Within DFT (r2SCAN), cubic AgCaSnY (F-43m, No. 216) is found to have a shear elastic modulus of 31.0 GPa, an elastic modulus (E) of 78.7 GPa, a transverse contraction ratio of 0.27, a ρ of 5.75 g cm⁻³, an incompressibility K of 57.2 GPa and an A^U of 0.21.
Ti2Ru3Sn (P4/mmm) was studied in DFT (r2SCAN), where its shear elastic modulus equals 113 GPa, its elastic modulus (E) equals 290 GPa, its transverse contraction ratio equals 0.28, its ρ equals 9.52 g cm⁻³, its incompressibility K equals 223 GPa and its A^U equals 0.09.
tetragonal Hf₂Pt₃ (I4/mmm, No. 139) was studied in DFT (r2SCAN), where its shear elastic modulus equals 69.2 GPa, its elastic modulus (E) equals 186 GPa, its transverse contraction ratio equals 0.35, its ρ equals 17.8 g cm⁻³, its incompressibility K equals 201 GPa and its A^U equals 0.84.
monoclinic HKO₅Si₂ (C2/m, No. 12) was studied in DFT (r2SCAN), where its shear elastic modulus equals 16.6 GPa, its elastic modulus (E) equals 42.8 GPa, its transverse contraction ratio equals 0.29, its ρ equals 2.37 g cm⁻³, its incompressibility K equals 33.1 GPa and its A^U equals 1.6. In experiments on HKO5Si2 (phase not stated), the density is 2.417 g/cm³ (orthorhombic).
triclinic C₁₂H₁₄Cu₃N₁₆O₆ (P-1, No. 2) was studied in r2SCAN+rVV10, where its shear elastic modulus equals 8.5 GPa, its elastic modulus (E) equals 21.9 GPa, its transverse contraction ratio equals 0.28, its ρ equals 2.10 g cm⁻³, its incompressibility K equals 15.4 GPa and its A^U equals 2.9.
WMn4Ir (F-43m) was studied in DFT (r2SCAN), where its shear elastic modulus equals 117 GPa, its elastic modulus (E) equals 291 GPa, its transverse contraction ratio equals 0.25, its ρ equals 13 g cm⁻³, its incompressibility K equals 193 GPa and its A^U equals 0.00.
Within DFT (r2SCAN), TiRh4Zn2Al (P4/mmm) is found to have a shear elastic modulus of 99.4 GPa, an elastic modulus (E) of 258 GPa, a transverse contraction ratio of 0.30, a ρ of 9.49 g cm⁻³, an incompressibility K of 210 GPa and an A^U of 0.09.
Hf2Ni2Sn (P42/mnm) was studied in DFT (r2SCAN), where its shear elastic modulus equals 77.9 GPa, its elastic modulus (E) equals 200 GPa, its transverse contraction ratio equals 0.28, its ρ equals 11.9 g cm⁻³, its incompressibility K equals 155 GPa and its A^U equals 0.08.
tetragonal AuLaPd₆ (P4/mmm, No. 123) was studied in DFT (r2SCAN), where its shear elastic modulus equals 36.1 GPa, its elastic modulus (E) equals 99.8 GPa, its transverse contraction ratio equals 0.38, its ρ equals 11.9 g cm⁻³, its incompressibility K equals 140 GPa and its A^U equals 2.0.
cubic CrNi₇ (Fm-3m, No. 225) was studied in DFT (r2SCAN), where its shear elastic modulus equals 103 GPa, its elastic modulus (E) equals 263 GPa, its transverse contraction ratio equals 0.28, its ρ equals 8.89 g cm⁻³, its incompressibility K equals 202 GPa and its A^U equals 0.90.
monoclinic CuO₃V (Cm, No. 8) was studied in DFT (r2SCAN), where its shear elastic modulus equals 12.3 GPa, its elastic modulus (E) equals 30.2 GPa, its transverse contraction ratio equals 0.23, its ρ equals 3.70 g cm⁻³, its incompressibility K equals 10.8 GPa and its A^U equals 10.
Within DFT (r2SCAN), Hg₂O₇Ta₂ pyrochlore is found to have a shear elastic modulus of 82.3 GPa, an elastic modulus (E) of 214 GPa, a transverse contraction ratio of 0.30, a ρ of 10.1 g cm⁻³, an incompressibility K of 177 GPa and an A^U of 0.04.